{"compound": "the reaction I2* → 2 I* on W(110)", "method": "harmonic transition-state theory on rev-vdW-DF2", "remark": "this method missed its lab check on barriers; no saddle, as the path falls straight to the products; a reactant or product has no intact minimum", "log10 of the reverse rate constant in s⁻¹ at 300 °C, per site at unit coverages": 7.6}
{"compound": "surface reaction Al(CH₃CH(CH₂)CH₃)3I(ads) → Al(CH₃CH(CH₂)CH₃)3(ads) + I(ads) on Al₃Sc(111) with mixed Al/Sc termination", "method": "harmonic transition-state theory on rev-vdW-DF2", "remark": "this method missed its lab check on barriers", "log10 of the reverse rate constant in s⁻¹ at 300 °C, per site at unit coverages": 7.3}
{"compound": "SiH₃OCH(CH₂N(CH₃)₂)(CH₃)* → dmap* + SiH₃* on Si-terminated NiSi₂(111)", "system": "dmap: 1-dimethylamino-2-propoxide", "method": "harmonic transition-state theory on RPBE//rev-vdW-DF2", "remark": "it probably has a faster way to split", "log10 of the reverse rate constant in s⁻¹ at 300 °C, per site at unit coverages": -3.5, "reactive sticking coefficient at 300 °C (log10)": -17.9}
{"compound": "bond scission of adsorbed SiCl₃CH₂CHCH₂ that gives CH₂CHCH₂* and SiCl₃* on the Si-terminated (111) surface of CoSi₂", "method": "harmonic transition-state theory on RPBE//rev-vdW-DF2", "log10 of the reverse rate constant in s⁻¹ at 300 °C, per site at unit coverages": -5.1, "reactive sticking coefficient at 300 °C (log10)": -24.8}
{"compound": "reaction Ir(EtCp)(chd)* → Ir(cyclo[CH2CHCHCHCHCH])(EtCp)* + H* on Ir(111)", "system": "chd: 1,3-cyclohexadiene", "method": "harmonic transition-state theory on RPBE//rev-vdW-DF2", "log10 of the reverse rate constant in s⁻¹ at 300 °C, per site at unit coverages": -0.3, "reactive sticking coefficient at 300 °C (log10)": -10.5}
{"compound": "*Mo(CO)₆ + *O → *Mo(CO)₅ + *CO₂ on Mo(111)", "method": "harmonic transition-state theory on rev-vdW-DF2", "remark": "this method missed its lab check on barriers", "log10 of the reverse rate constant in s⁻¹ at 300 °C, per site at unit coverages": -1.9}
{"compound": "the reaction Al(CH3CH(CH2)CH3)(Me-amd)* → Al(CH3CH(CH2)CH3)* + Me-amd* on Al-terminated RuAl(100)", "system": "Me-amd: N,N'-dimethylacetamidinate", "method": "harmonic transition-state theory on RPBE//rev-vdW-DF2", "remark": "a lower minimum than the products' lies just after the saddle", "log10 of the reverse rate constant in s⁻¹ at 300 °C, per site at unit coverages": 8.6}
{"compound": "the reaction CH3CH2OH* + Cl* → CH3CH2O* + HCl* on Cu(111)", "method": "harmonic transition-state theory on RPBE//rev-vdW-DF2", "log10 of the reverse rate constant in s⁻¹ at 300 °C, per site at unit coverages": 10.0}
{"compound": "reaction I2* → 2 I* on Ni-terminated δ-Ni2Si(100) (axes b < a < c)", "method": "harmonic transition-state theory on r2SCAN+rVV10//rev-vdW-DF2", "remark": "the same calculation in rev-vdW-DF2 missed its lab check on barriers; the saddle is mainly another motion than the bond's breaking; a reactant or product has no intact minimum", "log10 of the reverse rate constant in s⁻¹ at 300 °C, per site at unit coverages": -12.6}
{"compound": "reaction HCl* + O* → OH* + Cl* on Ru(0001)", "method": "harmonic transition-state theory on RPBE//rev-vdW-DF2", "log10 of the reverse rate constant in s⁻¹ at 300 °C, per site at unit coverages": 4.3}
{"compound": "Mo(NH₂)I₄* decomposition to Mo(NH₂)I₃* + I* over Mo/N-terminated β-Mo₂N(001)", "method": "harmonic transition-state theory on r2SCAN+rVV10//rev-vdW-DF2", "remark": "the same calculation in rev-vdW-DF2 missed its lab check on barriers; the program warned about an electronic state; close to its periodic image, so may depend on the cell's size; may include the slab's own magnetism; no saddle, as the path falls straight to the products", "log10 of the reverse rate constant in s⁻¹ at 300 °C, per site at unit coverages": 0.3}
{"compound": "elementary step H* + Ta(CH₃CH(CH₂)CH₃)F₄* → CH₃CH(CH₃)CH₃* + TaF₄* on Al₃Ta(110) (Al termination)", "method": "harmonic transition-state theory on r2SCAN+rVV10//rev-vdW-DF2", "remark": "the same calculation in rev-vdW-DF2 missed its lab check on barriers", "log10 of the reverse rate constant in s⁻¹ at 300 °C, per site at unit coverages": 3.4}
{"compound": "dissociation of adsorbed Zn(C₂H₅)Cl into adsorbed Zn(C₂H₅) and Cl on Co(0001)", "method": "harmonic transition-state theory on optB88-vdW//rev-vdW-DF2", "remark": "the same calculation in rev-vdW-DF2 missed its lab check on barriers; no saddle, as the path falls straight to the products; a reactant or product has no intact minimum", "log10 of the reverse rate constant in s⁻¹ at 300 °C, per site at unit coverages": 8.6}
{"compound": "decomposition of adsorbed CCCC to adsorbed CCC and adsorbed atomic carbon on Al/Co-terminated CoAl(110)", "method": "harmonic transition-state theory on optB88-vdW//rev-vdW-DF2", "remark": "the same calculation in rev-vdW-DF2 missed its lab check on barriers; the program warned about an electronic state", "log10 of the reverse rate constant in s⁻¹ at 300 °C, per site at unit coverages": 0.3}
{"compound": "the reaction Al(C2H5)3Cl* + Cu* → Al(C2H5)2Cl* + Cu(C2H5)* on Al-terminated θ-CuAl2(001)", "method": "harmonic transition-state theory on rev-vdW-DF2", "remark": "this method missed its lab check on barriers; the path may rise further; only an estimate, as no saddle converged", "log10 of the reverse rate constant in s⁻¹ at 300 °C, per site at unit coverages": 4.8}
{"compound": "the reaction SiH4* → SiH3* + H* on Rh(111) precovered with 4.0 Cl per nm²", "system": "1.01 nm² cell", "method": "harmonic transition-state theory on r2SCAN+rVV10//rev-vdW-DF2", "remark": "the same calculation in rev-vdW-DF2 missed its lab check on clean surfaces' barriers; an adsorbed state may be short-lived; no saddle was found on the path; the slab's lower magnetic state isn't used; further bonds break past the saddle", "log10 of the reverse rate constant in s⁻¹ at 300 °C, per site at unit coverages": -5.1}